Simulation summary

- Tl2MnSiSe4 in I-42m: r2SCAN+rVV10 hole mass (in the ab plane) 1.9 m_e, hole mass (along c) 1.5 m_e